{"formula": "triclinic C6H12MnO14P2", "sg": "P-1", "xc": "r2SCAN+U+rVV10", "m_e* (DOS) [m_0]": 4.6, "conduction-band effective DOS at 300 K [cm^-3]": 2.5e+20, "energy separation to the next conduction band of the same spin [eV]": 0.36, "ΔE from CBM to opposite-spin CBM [eV]": 0.00, "density of states effective mass of holes [m_0]": 13, "effective density of states for holes at T = 300 K [cm^-3]": 1.2e+21}
{"formula": "Hf2N2Se", "sg": "Immm", "xc": "DFT-r2SCAN", "m_e* (DOS) [m_0]": 1.3, "conduction-band effective DOS at 300 K [cm^-3]": 3.5e+19, "energy separation to the next conduction band [eV]": 0.56, "hole effective mass m_h* [m_0]": 0.51, "density of states effective mass of holes [m_0]": 0.81, "effective density of states for holes at T = 300 K [cm^-3]": 1.8e+19}
{"formula": "triclinic C10H20I2Si2", "sg": "P-1", "xc": "r2SCAN+rVV10", "m_e* (DOS) [m_0]": 7.8, "conduction-band effective DOS at 300 K [cm^-3]": 5.5e+20, "energy separation to the next conduction band [eV]": 0.05, "hole effective mass m_h* [m_0]": 2.8, "density of states effective mass of holes [m_0]": 3.7, "effective density of states for holes at T = 300 K [cm^-3]": 1.8e+20}
{"formula": "monoclinic C17H19NO2", "sg": "P21", "xc": "r2SCAN+rVV10", "m_e* (DOS) [m_0]": 6.1, "conduction-band effective DOS at 300 K [cm^-3]": 3.8e+20, "energy separation to the next conduction band [eV]": 0.00, "hole effective mass m_h* [m_0]": 8.3, "density of states effective mass of holes [m_0]": 7.2, "effective density of states for holes at T = 300 K [cm^-3]": 4.9e+20}
{"formula": "monoclinic thulium pentaphosphide", "sg": "P21/m", "xc": "DFT-r2SCAN", "m_e* (DOS) [m_0]": 0.71, "conduction-band effective DOS at 300 K [cm^-3]": 1.5e+19, "energy separation to the next conduction band [eV]": 0.75, "hole effective mass m_h* [m_0]": 0.72, "density of states effective mass of holes [m_0]": 0.71, "effective density of states for holes at T = 300 K [cm^-3]": 1.5e+19}
{"formula": "monoclinic K2Dy4Cu4Se9 (potassium dysprosium copper selenide)", "sg": "C2/m", "xc": "DFT-r2SCAN", "m_e* (DOS) [m_0]": 1.1, "conduction-band effective DOS at 300 K [cm^-3]": 3e+19, "energy separation to the next conduction band [eV]": 0.54, "hole effective mass m_h* [m_0]": 0.75, "density of states effective mass of holes [m_0]": 0.98, "effective density of states for holes at T = 300 K [cm^-3]": 2.4e+19}
{"formula": "monoclinic Ba2YNpO6 (barium yttrium neptunium oxide)", "sg": "C2/m", "xc": "DFT-r2SCAN", "m_e* (DOS) [m_0]": 10, "conduction-band effective DOS at 300 K [cm^-3]": 8e+20, "energy separation to the next conduction band of the same spin [eV]": 0.00, "hole effective mass m_h* [m_0]": 10, "density of states effective mass of holes [m_0]": 9.4, "effective density of states for holes at T = 300 K [cm^-3]": 7.2e+20}
{"formula": "tetragonal Cs2BaNpF8 (cesium barium neptunium fluoride)", "sg": "I-4m2", "xc": "DFT-r2SCAN", "m_e* (DOS) [m_0]": 37, "conduction-band effective DOS at 300 K [cm^-3]": 5.6e+21, "energy separation to the next conduction band of the same spin [eV]": 0.00, "ΔE from CBM to opposite-spin CBM [eV]": 0.99, "density of states effective mass of holes [m_0]": 36, "effective density of states for holes at T = 300 K [cm^-3]": 5.4e+21}
{"formula": "tetragonal Rb2MnGeTe4", "sg": "I-42m", "xc": "r2SCAN+rVV10", "m_e* (DOS) [m_0]": 0.43, "conduction-band effective DOS at 300 K [cm^-3]": 7.1e+18, "energy separation to the next conduction band of the same spin [eV]": 0.70, "hole effective mass m_h* [m_0]": 1.6, "density of states effective mass of holes [m_0]": 2.6, "effective density of states for holes at T = 300 K [cm^-3]": 1e+20}
{"formula": "trigonal KInGa2Cl8 (potassium indium gallium chloride)", "sg": "P-3m1", "xc": "r2SCAN+rVV10", "m_e* (DOS) [m_0]": 0.84, "conduction-band effective DOS at 300 K [cm^-3]": 1.9e+19, "energy separation to the next conduction band [eV]": 0.15, "hole effective mass m_h* [m_0]": 5.5, "density of states effective mass of holes [m_0]": 7.3, "effective density of states for holes at T = 300 K [cm^-3]": 5e+20}
{"formula": "orthorhombic Ba3Sb4 (barium antimonide)", "sg": "Fdd2", "xc": "r2SCAN+rVV10", "m_e* (DOS) [m_0]": 0.49, "conduction-band effective DOS at 300 K [cm^-3]": 8.6e+18, "energy separation to the next conduction band [eV]": 0.04, "hole effective mass m_h* [m_0]": 1.5, "density of states effective mass of holes [m_0]": 3.3, "effective density of states for holes at T = 300 K [cm^-3]": 1.5e+20}
{"formula": "triclinic La5C2Cl9", "sg": "P-1", "xc": "DFT-r2SCAN", "m_e* (DOS) [m_0]": 3.1, "conduction-band effective DOS at 300 K [cm^-3]": 1.4e+20, "energy separation to the next conduction band [eV]": 0.07, "hole effective mass m_h* [m_0]": 15, "density of states effective mass of holes [m_0]": 13, "effective density of states for holes at T = 300 K [cm^-3]": 1.1e+21}
{"formula": "monoclinic Ba3B6O11(OH)2", "sg": "Pc", "xc": "DFT-r2SCAN", "m_e* (DOS) [m_0]": 0.87, "conduction-band effective DOS at 300 K [cm^-3]": 2e+19, "energy separation to the next conduction band [eV]": 0.32, "hole effective mass m_h* [m_0]": 2.5, "density of states effective mass of holes [m_0]": 7.3, "effective density of states for holes at T = 300 K [cm^-3]": 4.9e+20}
{"formula": "monoclinic C11H10Br2O3", "sg": "P21", "xc": "r2SCAN+rVV10", "m_e* (DOS) [m_0]": 5.0, "conduction-band effective DOS at 300 K [cm^-3]": 2.8e+20, "energy separation to the next conduction band [eV]": 0.43, "hole effective mass m_h* [m_0]": 3.9, "density of states effective mass of holes [m_0]": 4.2, "effective density of states for holes at T = 300 K [cm^-3]": 2.2e+20}
{"formula": "monoclinic Li4CoGeO6", "sg": "C2", "xc": "r2SCAN+U", "m_e* (DOS) [m_0]": 7.7, "conduction-band effective DOS at 300 K [cm^-3]": 5.4e+20, "energy separation to the next conduction band of the same spin [eV]": 0.52, "ΔE from CBM to opposite-spin CBM [eV]": 0.20, "hole effective mass m_h* [m_0]": 2.7, "density of states effective mass of holes [m_0]": 3.1}
{"formula": "Ac(CN2)F", "sg": "Cmcm", "xc": "DFT-r2SCAN", "m_e* (DOS) [m_0]": 0.83, "conduction-band effective DOS at 300 K [cm^-3]": 1.9e+19, "energy separation to the next conduction band [eV]": 1.10, "hole effective mass m_h* [m_0]": 0.92, "density of states effective mass of holes [m_0]": 1.0, "effective density of states for holes at T = 300 K [cm^-3]": 2.7e+19}